Compound	Space group	Case	Functional	Work function [eV]
CaZrIr4Al3	P4/mmm	(001) surface	r2SCAN	2.69